DFT results

ordered CoGa0.25Al0.75 (space group Pmmm, #47), germanium incorporated on the aluminum sublattice (site 2 of 2), 1-in-12 replacement by PET-OMat-S (machine-learned potential) => substitutional energy 0.99 eV
Ta2WS5Se (space group Cm, #8), tellurium incorporated on the sulfur sublattice (site 3 of 3), 1-in-20 replacement by r2SCAN+SOC (remark: doubtful: it includes the strain energy of another functional's geometry) => substitutional energy 1.34 eV
titanium rhodium arsenide TiRhAs (space group P31m, #157), tungsten incorporated on the titanium sublattice, 1-in-9 replacement by rev-vdW-DF2 (remark: doubtful: it includes the strain energy of another functional's geometry) => substitutional energy 2.66 eV
ScAl2CNO (space group R-3m, #166), lanthanum incorporated on the scandium sublattice (next to 6 C), 1-in-6 replacement by r2SCAN+rVV10 (remark: doubtful: it includes the strain energy of another functional's geometry) => substitutional energy 3.58 eV
yttrium boride YB6 (space group Pm-3m, #221), bismuth incorporated on the yttrium sublattice, 1-in-8 replacement by r2SCAN+SOC => substitutional energy 6.06 eV
yttrium manganese selenide Y2MnSe4 (space group I4_1/amd, #141), iron incorporated on the manganese sublattice, 1-in-4 replacement by GGA-PBEsol => substitutional energy 1.06 eV
tungsten tin sulfide WSnS4 (space group P-3m1, #164), chlorine incorporated on the sulfur sublattice (site 3 of 4), 1-in-24 replacement by HSE06+D3(BJ) (remark: doubtful: it includes the strain energy of another functional's geometry) => substitutional energy 1.49 eV
ordered Cd0.8Zn0.2O (space group R3m, #160), copper incorporated on the zinc sublattice, 1-in-4 replacement by GGA-PBEsol => substitutional energy 2.47 eV
Ti-Nb-Mo compound TiNb2Mo5 (space group I4/mmm, #139), tantalum incorporated on the titanium sublattice, 1-in-4 replacement by r²SCAN => substitutional energy -0.22 eV
GaAl2AsSb2 (space group P3m1, #156), tin incorporated on the aluminum sublattice (site 1 of 4), 1-in-16 replacement by DFT-LDA (remark: doubtful: it includes the strain energy of another functional's geometry) => substitutional energy 1.08 eV
Cu2PSe4 (space group I-42m), Te substituting for Se, 1 in 20 by HSE (remark: doubtful: it includes the strain energy of another functional's geometry) => substitutional energy 0.22 eV
TiRuPtAl (space group P4mm), Zr substituting for Ti, 1 in 8 by GGA-PBEsol => substitutional energy 0.37 eV
HfTi2GeO8 (space group Cm, #8), bismuth incorporated on the titanium sublattice (5-fold site), 1-in-6 replacement by GGA-PBEsol => substitutional energy 7.20 eV
Ti-Ag-In compound Ti12AgIn3 (space group P4/mmm, #123), silicon incorporated on the indium sublattice (site 2 of 2), 1-in-6 replacement by r²SCAN => substitutional energy -1.12 eV
Ti-Ta-Co-Pt compound Ti2TaCo7Pt2 (space group P2/m, #10), copper incorporated on the cobalt sublattice (next to 8 Co, 2 Ta and 2 Ti), 1-in-14 replacement by GGA-PBEsol (remark: doubtful: it relaxed to a cell whose proportions differ from the given one's by over 8%) => substitutional energy 0.46 eV
Ge5Si (space group P31m, #157), gallium incorporated on the silicon sublattice, 1-in-6 replacement by rev-vdW-DF2 (remark: doubtful) => substitutional energy -0.10 eV